α-cristobalite SiO2(101) at a single-silanol coverage of 4.9 groups/nm², etch step (*O)2SiF2 + NH3(g) → (*O)SiF2(NH2) + *OH (NH3 breaking the Si-O back bond; once the site has reacted with 1 HF), A_cell = 1.63 nm² / transition-state theory on HSE06-D3(BJ)//r²SCAN+rVV10 with a ωB97M-V cluster correction (remark: r2SCAN+rVV10 missed its lab check on barriers) / log base 10 of the number of barrier crossings per second per open site from the gas at 250 °C and 1 Torr -6.4 / log base 10 of the number of barrier crossings per second per open site from the gas at 600 °C and 1 Torr -3.0 / log₁₀[k(25 °C)/s⁻¹] for reaction from the adsorbed complex -12.6 / log₁₀[k(250 °C)/s⁻¹] for reaction from the adsorbed complex -2.1 / log₁₀[k(600 °C)/s⁻¹] for reaction from the adsorbed complex 3.5
H-terminated Si0.5Ge0.5(001)-(2×1), pseudomorphically strained to Si (−2.0%), reaction Si3H8(g) + H* → SiH3* + Si2H6(g) (exchange with a surface group; the molecule's Si atom gives one of its own H atoms to the leaving group, and takes the surface's) at a surface Si atom, in-plane supercell area 2.36 nm² / transition-state theory on HSE06-D3(BJ)//r²SCAN+rVV10 (remark: not checked against measurements; a higher saddle may lie on the way; one random arrangement of the alloy) / decadic logarithm of the rate per available site in 1/s, from the gas phase over the barrier, at 1 Torr and 400 °C -9.4 / decadic logarithm of the rate per available site in 1/s, from the gas phase over the barrier, at 1 Torr and 600 °C -6.9 / decadic logarithm of the rate per available site in 1/s, from the gas phase over the barrier, at 1 Torr and 800 °C -5.3 / decadic logarithm of the rate per available site in 1/s, from the gas phase over the barrier, at 1 Torr and 1000 °C -4.1 / lg(k/s⁻¹), adsorbed state → TS, at 400 °C -2.3 / lg(k/s⁻¹), adsorbed state → TS, at 600 °C 1.2
H-covered Si(111) with one adatom bound to each topmost Si, etch step (*Si)3Si• + SF6(g) → (*Si)3SiF + SF5(g) (the dangling bond taking F from SF6), A_cell = 1.15 nm² / transition-state theory on HSE06-D3(BJ)//r²SCAN+rVV10 with a ωB97M-V cluster correction (remark: r2SCAN+rVV10 missed its lab check on barriers; semilocal DFT tends to lower or remove radicals' barriers) / log base 10 of the number of barrier crossings per second per open site from the gas at 25 °C and 1 Torr -4.5 / log base 10 of the number of barrier crossings per second per open site from the gas at 250 °C and 1 Torr -0.9 / log base 10 of the number of barrier crossings per second per open site from the gas at 600 °C and 1 Torr 1.2 / log₁₀[k(25 °C)/s⁻¹] for reaction from the adsorbed complex 3.5 / log₁₀[k(250 °C)/s⁻¹] for reaction from the adsorbed complex 7.8
4H-SiC (000-1) surface with all dangling bonds capped by H, reaction H(g) + H* → H2(g) (abstraction by a radical) at a surface C atom, in-plane supercell area 0.98 nm² / transition-state theory on ωB97M-V//r²SCAN+rVV10 with a CCSD(T) cluster correction (remark: r2SCAN+rVV10 missed its lab check on barriers) / decadic logarithm of the rate per available site in 1/s, from the gas phase over the barrier, at 1 Torr and 1100 °C 4.7 / decadic logarithm of the rate per available site in 1/s, from the gas phase over the barrier, at 1 Torr and 1350 °C 4.9 / decadic logarithm of the rate per available site in 1/s, from the gas phase over the barrier, at 1 Torr and 1600 °C 5.0
Cl-terminated Ge(001)-(2×1) except at the reaction site, reaction SiH2Cl2(g) → SiHCl2* + H* (dissociative adsorption) at the two atoms of one dimer (bare Ge and bare Ge), in-plane supercell area 2.56 nm² / transition-state theory on HSE06-D3(BJ)//r²SCAN+rVV10 (remark: r2SCAN+rVV10 missed its lab check on barriers) / decadic logarithm of the rate per available site in 1/s, from the gas phase over the barrier, at 1 Torr and 300 °C 0.6 / decadic logarithm of the rate per available site in 1/s, from the gas phase over the barrier, at 1 Torr and 400 °C 0.6 / decadic logarithm of the rate per available site in 1/s, from the gas phase over the barrier, at 1 Torr and 500 °C 0.7 / lg(k/s⁻¹), adsorbed state → TS, at 300 °C 5.0 / lg(k/s⁻¹), adsorbed state → TS, at 400 °C 6.1 / lg(k/s⁻¹), adsorbed state → TS, at 500 °C 6.8
fluorinated α-Al2O3(0001), with 15.3 F per nm², ligand transfer F* + AlCl(CH3)2 → Cl* + AlF(CH3)2, which hands Cl to a top Al atom (originally bonded to 3 O and 3 F; already with 2 Cl in place of as many F), 1.37 nm² cell / transition-state theory on ωB97M-V//r²SCAN+rVV10 (remark: r2SCAN+rVV10 missed its lab check on barriers; a lower path may exist; a surface atom is also pulled from its site; the products lie above the transition state) / log10 of the rate in s⁻¹ at which a free site reacts over the barrier with the gas at 1 Torr, 150 °C -13.7 / log10 of the rate in s⁻¹ at which a free site reacts over the barrier with the gas at 1 Torr, 250 °C -11.1 / log10 of the rate in s⁻¹ at which a free site reacts over the barrier with the gas at 1 Torr, 350 °C -9.3 / log10 of the rate coefficient in s⁻¹ for crossing the activation barrier from the adsorbed state, 150 °C -5.9 / log10 of the rate coefficient in s⁻¹ for crossing the activation barrier from the adsorbed state, 250 °C -2.5 / log10 of the rate coefficient in s⁻¹ for crossing the activation barrier from the adsorbed state, 350 °C -0.2